Calculated properties

| Crystal | Space group | Case | Functional | Defect formation energy [eV] |
|---|---|---|---|---|
| Al8C7Zr | R-3m, No. 166 | V_C^×, C-rich chemical potential, lattice site 6c, frac. coords. [0, 0, 0.22] | r2SCAN | 1.03 |
| Ba4Ir3O10 | P21/c, No. 14 | V_Ba^×, 4e site (0.08, 0.14, 0.54), under Ba-rich conditions | r2SCAN | 6.13 |